DFT results

- SrCrSi2O7 (space group Cmcm): PBE+U formation energy per atom -2.94 eV/atom
- AlBN2 (space group Pmn2_1): MACE-MPA-0+D3(BJ) (machine-learned potential) formation energy per atom -1.13 eV/atom
- sodium chromium oxide (space group R-3m): PBE formation energy per atom -1.60 eV/atom [observed: NaCrO2 (hexagonal, R-3m): formation enthalpy = -876.5 kJ/mol (298 K)]
- Zn2Si (space group Fd-3m): PBEsol formation energy per atom 0.34 eV/atom
- CoSn2Si (space group Cmce): PBE formation energy per atom -0.04 eV/atom
- Ca3Ru2 (space group P4_132): LDA (remark: doubtful: it includes the strain energy of another functional's geometry) formation energy per atom 0.26 eV/atom
- TaCrN2 (space group Imm2): r2SCAN (remark: doubtful: it includes the strain energy of another functional's geometry) formation energy per atom -0.90 eV/atom
- Sr3Hf2SnO9 (space group P-3m1): LDA (remark: doubtful: it includes the strain energy of another functional's geometry) formation energy per atom -3.35 eV/atom
- CuNb (space group Pm-3m): revPBE formation energy per atom 0.19 eV/atom
- Au3In2 (space group P-3m1): PBE formation energy per atom -0.18 eV/atom
- ordered WGe0.5Si1.5 (space group Pm): SevenNet-l3i5 (machine-learned potential) formation energy per atom -0.25 eV/atom
- NbZr4N5 (space group Immm): PBE (remark: doubtful: it includes the strain energy of another functional's geometry) formation energy per atom -1.59 eV/atom